DFT (r2SCAN) run on Bi in place of Si at the interface of NiSi(010) on Si(001), 0.84×10¹⁴ per cm² (remark: an idealized interface; this method failed its lab check) finished: energy change on moving the impurity from bulk silicon to the interface = -0.88 eV, energy of segregation to the interface from within NiSi = -1.77 eV, dopant-induced shift of the electron Schottky barrier = -0.11 eV
r2SCAN with HSE06 band edges run on Hf3Si2 on Si(001), with segregated Se (remark: this method failed its lab check) finished: Schottky barrier to the conduction band = 0.22 eV, Schottky barrier to the valence band = 0.90 eV
r2SCAN+rVV10 run on Rh (001) on a NaTaO3 (120) substrate finished: film–substrate separation = 1.43 Å
r2SCAN+rVV10 run on hexagonal NbN (10-10)/InSb (100) stack finished: shortest interfacial contact distance = 2.25 Å, interface dipole potential step ΔV = 1.63 eV